Simulation summary

We ran TM on Cd1 N2 Si1 (I-4m2, #119) and found that its electronic density of states near the Fermi level (within about 0.2 eV) is 0.131 states/eV per atom.
We ran HSE06 on Mn1 Ni3 S4 (P-43m, #215) (under biaxial strain of -2.25% in the (110) plane) and found that its electronic density of states near the Fermi level (within about 0.2 eV) is 0.340 states/eV per atom, its strain energy is 6.684 meV atom⁻¹ and its average in-plane stress (tensile positive) is -2.929 GPa.
When ZnRh2NiC (P4/mmm) is calculated with MS1, the electronic density of states near the Fermi level (within about 0.2 eV) is 0.301 states/eV per atom.
When Ag1 Al1 Hf1 Pd1 (F-43m, #216) (in the HfPdAgIn lattice) is calculated with PBEsol, the electronic density of states near the Fermi level (within about 0.2 eV) is 0.423 states/eV per atom, the mean Fermi speed is 5.181 10⁵ m/s, the orientationally averaged unscreened plasma frequency is 4.213 eV and the direction-averaged ρλ is 15.57 10⁻¹⁶ Ω m².
We ran PBEsol on As1 B1 Ba1 Pt2 (I4mm, #107) and found that its electronic density of states near the Fermi level (within about 0.2 eV) is 0.619 states/eV per atom, its orientationally averaged unscreened plasma frequency is 2.064 eV, its ab-plane unscreened plasma frequency is 2.351 eV, its free-carrier plasma energy in the c direction is 1.312 eV, its direction-averaged ρλ is 24.06 10⁻¹⁶ Ω m² and its basal-plane resistivity scaling figure of merit (ρ0λ) is 18.38 10⁻¹⁶ Ω m².
We ran r2SCAN on ScCo2Al (Fm-3m) (on the lattice of ScCo2Sn) and found that its electronic density of states near the Fermi level (within about 0.2 eV) is 0.338 states/eV per atom, its mean Fermi speed is 2.892 10⁵ m/s and its largest atomic spin magnetic moment is 0.191 μB.
We ran r2SCAN+D3(BJ) on As2 S1 Sc3 (Immm, #71) and found that its electronic density of states near the Fermi level (within about 0.2 eV) is 0.285 states/eV per atom.
We ran r2SCAN on Al3 La1 Pt1 (I4mm, #107) and found that its electronic density of states near the Fermi level (within about 0.2 eV) is 0.475 states/eV per atom, its orientationally averaged unscreened plasma frequency is 4.444 eV, its ab-plane unscreened plasma frequency is 4.596 eV, its free-carrier plasma energy in the c direction is 4.123 eV, its direction-averaged ρλ is 14.98 10⁻¹⁶ Ω m² and its basal-plane resistivity scaling figure of merit (ρ0λ) is 14.34 10⁻¹⁶ Ω m².